[PBEsol] Mn at the Σ7 (321)[-111] STGB of bcc Mo, one solute atom per 0.93 nm² (remark: the same calculation in r2SCAN missed its lab check): solute binding energy at the most stable site relative to a substitutional site in bulk Mo, negative if bound = -0.82 eV